Simulation summary

Q: What does rVV10 give for a sheet of NbTe5 (Cmcm) (1 layer)?
A: The formation enthalpy is -0.05 eV/atom.